Simulation summary

* cubic BaNi3As3 (#223): DFT (r2SCAN) CIE L* 85, a* coordinate in CIELAB color space -3, yellowness (b*) 15, chroma C* 16